monoclinic Ni₂Co₃Fe₂ (space group C2/m, #12), (100)-oriented surface, thickness t = 3.8 Å
functional: PBEsol
E_surf: 2.93 J/m²

hexagonal ZnCaSi (space group P6₃/mmc, #194), (112̄0)-oriented surface, thickness t = 8.4 Å
functional: r2SCAN+rVV10
E_surf: 1.35 J/m²

rhombohedral PtCo (space group R3m, #160), (112̄0)-oriented surface, thickness t = 6.7 Å
functional: r²SCAN
E_surf: 2.03 J/m²

tetragonal RhNb₂ (space group I4/mcm, #140), (100)-oriented surface, thickness t = 9.3 Å
functional: PBEsol
E_surf: 2.61 J/m²

orthorhombic PdF₄ (space group Fdd2, #43), (100)-oriented surface, thickness t = 6.9 Å
functional: PBEsol
E_surf: 0.90 J/m²

Mg2Sc2MnS6 (space group C2/m), (110) surface, 15.7 Å film
functional: r²SCAN
E_surf: 0.81 J/m²

monoclinic NbO₂ (space group P2₁/c, #14), (001)-oriented surface, thickness t = 7.6 Å
functional: vdW-DF-cx
remark: doubtful: it includes the strain energy of another functional's geometry
E_surf: 1.49 J/m²

Pd3Cu2 (space group P4/mmm), (101) surface, 10.8 Å film
functional: HSE06
remark: doubtful: it includes the strain energy of another functional's geometry
E_surf: 1.53 J/m²

monoclinic wolframite-type WCuO₄, (010)-oriented surface, thickness t = 16.6 Å
functional: PBEsol
remark: not the ground state; doubtful: two programs disagree under PBEsol
E_surf: 0.89 J/m²

tetragonal TaMgN₂ (space group I4₁/amd, #141), (101)-oriented surface, thickness t = 11.5 Å
functional: PBEsol
E_surf: 2.53 J/m²

Hf5Te4 (space group I4/m), (101) surface, 14.1 Å film
functional: SOGGA
remark: doubtful: it includes the strain energy of another functional's geometry
E_surf: 1.41 J/m²

cubic OsRb₂F₆ (space group Fm3̄m, #225), (111)-oriented surface, thickness t = 14.9 Å
functional: LDA
remark: doubtful: it includes the strain energy of another functional's geometry
E_surf: 0.15 J/m²